Simulation summary

Within HSE06 ΔSCF on r2SCAN+rVV10 geometries, a C atom (in C12H31AlN3; bonded to 2 H, N and C; C-N 1.45 Å, C-C 1.53 Å; one of 4 alike) of reacted Al(NEt2)3 (turned into C12H31AlN3 (with H from the slab, on O)) on (101)-oriented α-cristobalite SiO2 with a single-silanol surface concentration of 4.9 × 10¹⁴ cm⁻² (coverage 0.61 per nm²) (remark: not checked against measurements; other products may be lower) is found to have a core-level C 1s binding-energy shift (relative to C bonded to 2 H, N and C in gaseous Al(NEt2)3) of 0.13 eV.
wurtzite MgSe, 180° domain wall, (21-30) wall plane (an IDB* with a kink every 2½ cells, whose step moves those kinks, at -3% biaxial strain across the polar axis) was studied in r2SCAN+rVV10 (remark: not checked against measurements), where its σDW equals 122.9 mJ/m², its Ea for one-step motion of the whole domain wall, per unit area equals 85.4 mJ/m², its Ec for barrierless motion of the whole domain wall (0 K) equals 24 MV/cm and its change in polarization across the domain wall equals 112.4 μC/cm2.
Within HSE06 on r2SCAN+rVV10 geometries, a free-standing (11-20) film of 5 cation layers cut from wurtzite (P63mc) AlN (bare) (remark: not checked against measurements; the k-mesh can miss a band edge) is found to have an electron affinity from the bulk CBM, averaged over both surfaces of 1.17 eV.
the reaction cyclo[C(CF3)CHC(CF3)OSiHO]* → SiHOC(CF3)(CHC(CF3)(O))* on Ir(211) was studied in harmonic transition-state theory on r2SCAN+rVV10//rev-vdW-DF2 (remark: the same calculation in rev-vdW-DF2 missed its lab check on barriers), where its lg(k_fwd/s⁻¹) at 200 °C equals 5.7, its lg(k_fwd/s⁻¹) at 300 °C equals 6.9, its lg(k_fwd/s⁻¹) at 400 °C equals 7.8 and its log10 kb(300 °C) in s⁻¹, backward reaction equals 9.4.
An O atom (bonded to 3 In and 1 Ga; 3.21 Å from the defect) at interstitial H (charge +1; as a hydroxyl; nearest metals Zn at 2.3 Å, In at 2.6 Å, In at 2.7 Å, In at 2.9 Å and In at 2.9 Å) in In-Ga-Zn oxide (amorphous, 2:1:1 metal atomic ratio) was studied in DFT (r2SCAN) (remark: not checked against measurements; a learned potential made the glass; without the cell's charged background, about 0.2 eV higher per unit of positive charge; with the core hole its sign may differ), where its initial-state contribution to the O 1s binding energy shift from the average over O atoms in the defect-free film equals -0.47 eV and its initial-state O 1s core-level binding energy shift relative to the same atom in the defect-free structure equals 0.12 eV.
Within r2SCAN-D4//ωB97X-D3(BJ), the gas-phase dissociation GeF4(OMe2) → GeF4 + Me2O (remark: not checked against measurements) is found to have a BDE at 0 K of 0.50 eV.
Within r2SCAN on r2SCAN+rVV10 geometries, an N atom (in C4H12NSi; bonded to 2 C and Si, and to Mo of the surface) of reacted SiMe3(NMe2) (split into C4H12NSi (on Mo) and CH3 (on Mo)) on bare Mo(110) slab (coverage 0.89 per nm²) (remark: other products may be lower) is found to have a ground-state q_Bader(N) of -1.48 e, a net Bader charge of the core-ionized nitrogen atom, core-hole charge included of -1.33 e and a Bader electron gain ΔN of the adsorbate in response to core ionization (overestimates the transferred charge) of 0.60.
La on Si's site in ZrSiO4 (I41/amd) was studied in hybrid DFT (HSE06), where its minimum La–O interatomic distance in charge state +3 equals 2.05 Å, its off-center displacement of La (charge state +3) equals 1.22 Å, its minimum La–O interatomic distance in charge state +2 equals 2.15 Å, its off-center displacement of La (charge state +2) equals 0.72 Å, its minimum La–O interatomic distance in charge state +1 equals 2.12 Å and its off-center displacement of La (charge state +1) equals 0.73 Å.
wurtzite-type Al0.67Sc0.33N with charge-balanced vacancy concentrations of 4.17% on the cation sublattice and 4.17% on the N sublattice (stress-free, one quasi-random Al30Sc16N46 cell) was studied in r2SCAN+rVV10, where its mean net Bader charge of Al equals 2.50 e, its mean net Bader charge of Sc equals 1.88 e and its mean net Bader charge of N equals -2.28 e.
Within r2SCAN+rVV10, one Ar atom in Al3O3N in non-crystalline form (at one cell's bottleneck, in a ring of 5 Al, 1 N and 4 O atoms, centred 1.76 Å from the nearest atom of the undisturbed glass, closest contact Ar to O 2.42 Å, at the transition state) (remark: a learned potential made the glass; bonds of the glass change) is found to have a highest harmonic normal-mode frequency of the gas species with the glass network fixed of 350 cm⁻¹ and a 2nd largest harmonic wavenumber of the guest species with the host immobilized of 300 cm⁻¹.
Within r2SCAN-D4//ωB97X-D3(BJ), the product complex of the gas-phase reaction Si(CH3)3(N(CH3)2) + Si(O)(OSiH3)3 → Si(CH3)3(N(CH2)(CH3)) + Si(OH)(OSiH3)3 (doublet; second reactant: a molecular model of a non-bridging oxygen, which is an Si-O radical; surface modeled: silica) (remark: not checked against measurements) is found to have an enthalpy at 298 K with respect to the infinitely separated reactants of -175.0 kJ mol⁻¹.
3C-silicon carbide (300 K, relaxation-time approximation) was studied in r2SCAN + Boltzmann transport (3- and 4-phonon and isotope scattering), where its phonon mean free path at 10% cumulative thermal conductivity equals 71 nm, its phonon mean free path at 50% cumulative thermal conductivity equals 580 nm and its phonon mean free path at 90% cumulative thermal conductivity equals 17000 nm.
Within HSE06 on r2SCAN geometries, an O atom (bonded to 3 Ga at 1.84 to 1.96 Å) in amorphous In-Ga mixed oxide with a molar In-to-Ga ratio of 1:5 (defect-free, quenched sample 2) (remark: such values missed their lab check; a learned potential made the glass) is found to have a C_Q(¹⁷O) of 6.26 MHz.
an isolated slab with 6 metal-atom layers built from bulk ferroelectric Pca21 HfO2 in the (100) orientation (polar axis c, with 2 NH3 taken up on each face per 25 Å² cell) was studied in r2SCAN+rVV10 (remark: not checked against measurements; it may have no barrier to the lower form; only metastable), where its average metal–NH2 bond length of surface μ_2-NH2 equals 2.24 Å, its ⟨q_Bader⟩ of μ_2-NH2 at the surface equals -0.60 e, its mean cation–NH3 bond distance for 1-fold coordinated NH3 at the surface equals 2.48 Å, its average net charge from Bader analysis of surface NH3 coordinated to 1 metal center equals 0.04 e, its ⟨dM–O⟩ for surface μ_2-O equals 2.01 Å and its average Bader charge of surface O_2c equals -1.28 e.
Within ωB97X-D3(BJ), the gas-phase ligand exchange ZnCl2 + SiH3N(CH3)2 → Zn(N(CH3)2)Cl + SiH3Cl is found to have a first reactant's reacting Zn–Cl bond length of 2.08 Å, a Zn–Cl Mayer bond order in the first reactant (reacting bond) of 1.10, a q_Hirshfeld(Zn) in the first reactant of 0.56 e, an internuclear distance of the reacting Si–N bond in the second reactant of 1.72 Å, a Mayer bond order (MBO) of the reactive Si–N bond in the second reactant of 1.11 and a Hirshfeld charge at the Si center of the second reactant of 0.34 e.
Within PBEsol ΔSCF on r2SCAN geometries, an oxygen-on-nitrogen substitution adjacent to a hydrogen interstitial in gallium nitride (charge 0, atom: O with 4 Ga at 1.92 to 2.13 Å, part of the defect) (remark: such values missed their lab check) is found to have an O 1s core-level binding energy shift relative to substitutional O on the N site in charge state +1 of -1.06 eV.